DFT results

Task: estimate the PBEsol on HSE06 bands+SOC result for NaLi₃S₂ (P-4m2, #115).
Answer: directionally averaged electron mobility at room temperature 48.21 cm²/Vs, electron mobility in the ab plane at room temperature 51.57 cm²/Vs and μe along c at room temperature 41.49 cm²/Vs